Computed values

[ωB97M-V//ωB97X-D3(BJ)] the gas-phase dissociation Mo(CO)4(py)⁺ → Mo(CO)4 + pyridine⁺, py: pyridine (remark: not checked against measurements; far from the other functionals): dissociation energy at 0 K = 3.76 eV
[ωB97M-V//ωB97X-D3(BJ)] gas-phase dissociation InH(NMe2)2⁺ → InH(NMe2) + NMe2⁺ (rearranged) (remark: not checked against measurements): dissociation energy at 0 K = 1.12 eV
[ωB97M-V//ωB97X-D3(BJ)] gas-phase dissociation AsH(NMe2)⁺ → AsH + NMe2⁺ (rearranged) (remark: not checked against measurements): dissociation energy at 0 K = 1.33 eV
[ωB97M-V//ωB97X-D3(BJ)] gas-phase dissociation Fe(CO)3(thf)⁻ → Fe(CO)2(thf)⁻ + CO, thf: tetrahydrofuran (remark: not checked against measurements; spin-contaminated; a ground state's spin is unsure): dissociation energy at 0 K = 1.72 eV